First-principles data

1. scandium gallium nitride ScGaN2 (space group R-3m), -2% [0001] uniaxial strain: r²SCAN κ_l,avg (300 K) 13.76 W m-1 K-1, κ_lat ⊥ c at 300 K 14.40 W m-1 K-1, lattice thermal conductivity parallel to c (300 K) 12.48 W m-1 K-1, mean κ_lat of the monoisotopic crystal at T = 300 K 13.86 W m-1 K-1
2. WRu2Cu (space group Fm-3m): PET-OMat-S (machine-learned potential) lowest zone-center optical phonon frequency (negative if imaginary) 124.2 1/cm
3. cadmium cobalt copper oxide CdCoCu4O6 (space group Pmm2): HSE (remark: not the ground state; doubtful) maximum spin magnetic moment on a single atom 2.682 Bohr magnetons
4. intermetallic MgYAu2Cd2 (space group P-3m1): HSE12 theoretical electronic band gap 0.00 eV